DFT results

Calculations on CoV₂S₄ (space group C2/m) with r²SCAN yield an electronic density of states at the Fermi level N(EF) of 0.058 per eV per atom.

With r²SCAN, we obtain for Ta₃W (space group P2/m) an electronic density of states at the Fermi level N(EF) of 0.95 per eV per atom.

With r²SCAN, we obtain for MgPdAgAu (space group F-43m) an electronic density of states at the Fermi level N(EF) of 0.31 per eV per atom.

With r²SCAN, we obtain for Pd₂CuSn (space group Pmmn) an electronic density of states at the Fermi level N(EF) of 0.39 per eV per atom.

Calculations on Rh₅B₂ (space group C2/c) with r²SCAN yield an electronic density of states at the Fermi level N(EF) of 0.98 per eV per atom.

Calculations on Ba6Rh2Pt (space group P-31m) with r²SCAN yield an electronic density of states at the Fermi level N(EF) of 0.51 per eV per atom.

Calculations on BaAg₂SnSb₂ (space group P3̄m1) with r²SCAN+rVV10 yield an electronic density of states at the Fermi level N(EF) of 0.059 per eV per atom.

Calculations on Sc2ZrNi4Ge2Si2 (space group Immm) with r²SCAN yield an electronic density of states at the Fermi level N(EF) of 0.48 per eV per atom.

With r²SCAN, we obtain for Y₄Pt₃Ga (space group Pmm2) an electronic density of states at the Fermi level N(EF) of 0.66 per eV per atom.

Calculations on Sc8GaC4 (space group I4/m) with r²SCAN yield an electronic density of states at the Fermi level N(EF) of 0.57 per eV per atom.

Calculations on CaFeCoSi₂ (space group I4̄m2) with r²SCAN yield an electronic density of states at the Fermi level N(EF) of 0.49 per eV per atom.

With r²SCAN, we obtain for tricopper silicide (space group Pmmn) an electronic density of states at the Fermi level N(EF) of 0.24 per eV per atom.

With r²SCAN, we obtain for Zr₄GaSnN₂ (space group P6̄m2) an electronic density of states at the Fermi level N(EF) of 0.41 per eV per atom.

With r²SCAN, we obtain for Cu2Zn3 (space group Imma) an electronic density of states at the Fermi level N(EF) of 0.24 per eV per atom.

With r²SCAN, we obtain for Y₂In₃Sn₃ (space group Pmmm) an electronic density of states at the Fermi level N(EF) of 0.43 per eV per atom.

With r²SCAN, we obtain for Y6Au2Se3S (space group C2/m) an electronic density of states at the Fermi level N(EF) of 0.46 per eV per atom.

With r²SCAN, we obtain for CaPtAuAl₅ (space group Imm2) an electronic density of states at the Fermi level N(EF) of 0.24 per eV per atom.

Calculations on Y₆BiSe₄ (space group Cmcm) with r²SCAN+rVV10 yield an electronic density of states at the Fermi level N(EF) of 0.55 per eV per atom.

With r²SCAN+rVV10, we obtain for SrAg₈Te₆ (space group R3̄) an electronic density of states at the Fermi level N(EF) of 0.59 per eV per atom.

Calculations on HfZr2Pt (space group P4/mmm) with r²SCAN yield an electronic density of states at the Fermi level N(EF) of 0.88 per eV per atom.

Calculations on CaNi₂Zn₉ (space group I4₁/amd) with r²SCAN yield an electronic density of states at the Fermi level N(EF) of 0.57 per eV per atom.

Calculations on CuAu₈Si₂ (space group Immm) with r²SCAN yield an electronic density of states at the Fermi level N(EF) of 0.30 per eV per atom.

Calculations on Cr3NiB6 (space group Amm2) with r²SCAN yield an electronic density of states at the Fermi level N(EF) of 0.40 per eV per atom.

With r²SCAN, we obtain for Ti₁₁Ni₄Ga₉ (space group Cmmm) an electronic density of states at the Fermi level N(EF) of 0.47 per eV per atom.

Calculations on Sc₅As₂Se (space group Pnma) with r²SCAN yield an electronic density of states at the Fermi level N(EF) of 0.65 per eV per atom.

Calculations on LaMgAu₄Ga₂ (space group R3̄m) with r²SCAN yield an electronic density of states at the Fermi level N(EF) of 0.36 per eV per atom.

With r²SCAN, we obtain for Pd₉CuIn₂ (space group P4/mmm) an electronic density of states at the Fermi level N(EF) of 0.79 per eV per atom.

Calculations on Y4Ni3Sn (space group Pmm2) with r²SCAN yield an electronic density of states at the Fermi level N(EF) of 0.79 per eV per atom.

Calculations on TaNbPt2 (space group Cmmm) with r²SCAN yield an electronic density of states at the Fermi level N(EF) of 0.54 per eV per atom.

With r²SCAN, we obtain for In2GaSn (space group Fm-3m) an electronic density of states at the Fermi level N(EF) of 0.43 per eV per atom.

With r²SCAN, we obtain for TaNbGe (space group Pnma) an electronic density of states at the Fermi level N(EF) of 0.34 per eV per atom.

With r²SCAN, we obtain for EuCdP₂O₇ (space group P1̄) an electronic density of states at the Fermi level N(EF) of 0.19 per eV per atom.